Computed values

formula; space group; system; theory; remark; result
β-Ga2O3; No. 12; selenium substitutional on oxygen, O site type: 3 × Ga at mean 1.91 Å, spin polarization 1 μB at q = +3 and 0 μB at q = +2; r²SCAN; "one charge is never the lowest (negative U); the host also self-traps holes; such barriers missed their lab check, and real ones can be far lower"; classical barrier for hole capture at charge state +2 (configuration-coordinate diagram) 0.22 eV
4H-SiC; No. 186; defect pair of a phosphorus substitutional on silicon and carbon on the silicon site, kk configuration on Si sites, total magnetic moment 1 μ_B for q = 0 and 0 μ_B for q = -1; r²SCAN; "one charge is never the lowest (negative U); such barriers missed their lab check, and real ones can be far lower"; "classical electron trapping barrier from configuration-coordinate potential energy curves, defect charge 0 before capture 0.14 eV; ΔEb for e⁻ capture (Marcus), initial charge state 0 0.14 eV; Marcus barrier for hole capture in charge state -1 1.53 eV"
monoclinic HfO2; No. 14; defect pair of interstitial hydrogen and a hafnium-site vacancy, total magnetization (μB): 0 for q = -1, 1 for q = -2, metastable minimum for q = -2; DD-r²SCAN; "one charge is never the lowest (negative U); the carrier changes its orbital on the way; one vibration describes it poorly; from an extrapolated curve; such barriers missed their lab check, and real ones can be far lower"; "classical electron trapping barrier from configuration-coordinate potential energy curves, defect charge -1 before capture 0.01 eV; ΔEb for e⁻ capture (Marcus), initial charge state -1 0.02 eV"
α-Al2O3; -; carbon substitutional on oxygen, total magnetic moment 0 μB for q = +4 and 1 μB for q = +3; DD-r²SCAN; "it has rearranged away from the named sites; the same atoms are lower as another defect; an unsure charge correction; such barriers missed their lab check, and real ones can be far lower"; "classical barrier for hole capture at charge state +3 (configuration-coordinate diagram) 0.06 eV; Marcus barrier for hole capture in charge state +3 0.03 eV"